Q: What does r2SCAN+rVV10 give for the CsYTe4 (001) surface (I4/mcm, No. 140)?
A: The VBM depth below vacuum is 1.13 eV.

Task: estimate the DFT-r2SCAN result for the NdHoB2N4 (01-12) surface (R32, No. 155) (remark: 4f levels left out).
Answer: VBM depth below vacuum 3.25 eV